Calculations on half-Heusler BiNiGd with DFT (PBEsol) yield a mean atomic volume of 22.1 A^3/atom.

With DFT (PBE), we obtain for monoclinic Mg<sub>3</sub>Zn<sub>3</sub>N<sub>4</sub> [P2/m, No. 10] a mean atomic volume of 12.4 A^3/atom.